DFT results

orthorhombic Ta$_3$N$_5$, Ta-site Ir, on the 8f site with 6 N neighbours at a mean 2.09 Å
functional: DD-RSH-CAM
distance from the Ir atom to its nearest neighbour, N (charge +6): 1.75 Å
displacement of the Ir atom from the lattice site (charge +6): 0.30 Å
distance from the Ir atom to its nearest neighbour, N (charge +5): 1.82 Å
displacement of the Ir atom from the lattice site (charge +5): 0.24 Å
distance from the Ir atom to its nearest neighbour, N (charge +4): 1.89 Å
displacement of the Ir atom from the lattice site (charge +4): 0.17 Å